1. intermetallic Cu7Ni (Fm-3m): DFT (PBEsol) cell volume per atom 11.2 A^3/atom
2. indium gallium aluminum antimonide (In2GaAlSb4) (R3m): DFT (PBEsol) cell volume per atom 31.8 A^3/atom
3. AgAsSeS (R3m): DFT (PBEsol) cell volume per atom 19.4 A^3/atom
4. Ti6PtIn (Pm-3): DFT (r2SCAN) cell volume per atom 16.8 A^3/atom